Computed values

According to Boltzmann equation in PET-MAD, on a structure that the potential relaxed and DFT didn't, Li2GeS3 in Cmc21 (temperature: 300) has an average κ_L at 300 K (MLIP, BTE) of 7.85 W m-1 K-1, a κ_ph at 300 K along the most thermally conductive direction, from the BTE using a machine learning potential (MLP) of 14.00 W m-1 K-1, a smallest principal value of the MLIP-based BTE lattice thermal conductivity tensor at 300 K of 4.07 W m-1 K-1, a κ_ph anisotropy ratio (max/min, 300 K, MLFF + BTE) of 3.44, an average lattice thermal conductivity without isotope scattering at 300 K from the Boltzmann transport equation with a machine-learned interatomic potential of 8.05 W m-1 K-1 and a phonon ⟨Γ/ω⟩ at 300 K (MLIP, BTE) of 1.4 %.

According to Boltzmann equation in PET-MAD (on a structure that the potential relaxed and DFT didn't), La2GaRhO6 in R-3 (temperature: 300) has an average κ_L at 300 K (MLIP, BTE) of 1.70 W m-1 K-1, a κ_ph at 300 K along the most thermally conductive direction, from the BTE using a machine learning potential (MLP) of 1.90 W m-1 K-1, a smallest principal value of the MLIP-based BTE lattice thermal conductivity tensor at 300 K of 1.60 W m-1 K-1, a κ_ph anisotropy ratio (max/min, 300 K, MLFF + BTE) of 1.15, an average lattice thermal conductivity without isotope scattering at 300 K from the Boltzmann transport equation with a machine-learned interatomic potential of 1.70 W m-1 K-1 and a phonon ⟨Γ/ω⟩ at 300 K (MLIP, BTE) of 7.2 %.

At the Boltzmann equation in PET-OMAD, on a structure that the potential relaxed and DFT didn't level, CsTaMoN4 in P63 (temperature: 300) shows an average κ_L at 300 K (MLIP, BTE) of 1.42 W m-1 K-1, a κ_ph at 300 K along the most thermally conductive direction, from the BTE using a machine learning potential (MLP) of 2.06 W m-1 K-1, a smallest principal value of the MLIP-based BTE lattice thermal conductivity tensor at 300 K of 1.10 W m-1 K-1, a κ_ph anisotropy ratio (max/min, 300 K, MLFF + BTE) of 1.87, an average lattice thermal conductivity without isotope scattering at 300 K from the Boltzmann transport equation with a machine-learned interatomic potential of 1.45 W m-1 K-1 and a phonon ⟨Γ/ω⟩ at 300 K (MLIP, BTE) of 6.7 %.

At the Boltzmann equation in PET-OMat, on a structure that the potential relaxed and DFT didn't level, SmThN2Br in P63mc (temperature: 300) shows an average κ_L at 300 K (MLIP, BTE) of 7.47 W m-1 K-1, a κ_ph at 300 K along the most thermally conductive direction, from the BTE using a machine learning potential (MLP) of 10.26 W m-1 K-1, a smallest principal value of the MLIP-based BTE lattice thermal conductivity tensor at 300 K of 1.88 W m-1 K-1, a κ_ph anisotropy ratio (max/min, 300 K, MLFF + BTE) of 5.46, an average lattice thermal conductivity without isotope scattering at 300 K from the Boltzmann transport equation with a machine-learned interatomic potential of 7.66 W m-1 K-1 and a phonon ⟨Γ/ω⟩ at 300 K (MLIP, BTE) of 1.4 %.

According to Boltzmann equation in PET-OMat, on a structure that the potential relaxed and DFT didn't, BaCeAg2O4 in C2/m (temperature: 300) has an average κ_L at 300 K (MLIP, BTE) of 4.18 W m-1 K-1, an average lattice thermal conductivity without isotope scattering at 300 K from the Boltzmann transport equation with a machine-learned interatomic potential of 4.19 W m-1 K-1, a phonon ⟨Γ/ω⟩ at 300 K (MLIP, BTE) of 3.3 %, a MLIP-BTE fraction of phonon thermal conductivity arising from intermode tunneling at 300 K of 4 %, a Γ_4ph/Γ_total of heat-carrying modes (300 K, BTE, ML potential) of 11 % and a phonon MFP at 50% of cumulative κ_L at 300 K from the Boltzmann transport equation with an MLIP of 55.1 nm.

At the Boltzmann equation in PET-MAD, on a structure that the potential relaxed and DFT didn't level, La2GeI2 in P-3m1 (temperature: 300) shows an average κ_L at 300 K (MLIP, BTE) of 3.19 W m-1 K-1, a κ_ph at 300 K along the most thermally conductive direction, from the BTE using a machine learning potential (MLP) of 4.64 W m-1 K-1, a smallest principal value of the MLIP-based BTE lattice thermal conductivity tensor at 300 K of 0.31 W m-1 K-1, a κ_ph anisotropy ratio (max/min, 300 K, MLFF + BTE) of 15.05, an average lattice thermal conductivity without isotope scattering at 300 K from the Boltzmann transport equation with a machine-learned interatomic potential of 3.20 W m-1 K-1 and a phonon ⟨Γ/ω⟩ at 300 K (MLIP, BTE) of 1.3 %.

At the Boltzmann equation in PET-MAD, on a structure that the potential relaxed and DFT didn't level, Cs2NiSb2 in Cmcm (temperature: 300) shows an average κ_L at 300 K (MLIP, BTE) of 0.64 W m-1 K-1, a κ_ph at 300 K along the most thermally conductive direction, from the BTE using a machine learning potential (MLP) of 0.91 W m-1 K-1, a smallest principal value of the MLIP-based BTE lattice thermal conductivity tensor at 300 K of 0.47 W m-1 K-1, a κ_ph anisotropy ratio (max/min, 300 K, MLFF + BTE) of 1.94, an average lattice thermal conductivity without isotope scattering at 300 K from the Boltzmann transport equation with a machine-learned interatomic potential of 0.65 W m-1 K-1 and a phonon ⟨Γ/ω⟩ at 300 K (MLIP, BTE) of 4.5 %.

According to Boltzmann equation in PET-MAD, on a structure that the potential relaxed and DFT didn't, ScAlCO in R-3m (temperature: 300) has an average κ_L at 300 K (MLIP, BTE) of 26.91 W m-1 K-1, a κ_ph at 300 K along the most thermally conductive direction, from the BTE using a machine learning potential (MLP) of 32.71 W m-1 K-1, a smallest principal value of the MLIP-based BTE lattice thermal conductivity tensor at 300 K of 15.3 W m-1 K-1, a κ_ph anisotropy ratio (max/min, 300 K, MLFF + BTE) of 2.14, an average lattice thermal conductivity without isotope scattering at 300 K from the Boltzmann transport equation with a machine-learned interatomic potential of 26.95 W m-1 K-1 and a phonon ⟨Γ/ω⟩ at 300 K (MLIP, BTE) of 0.8 %.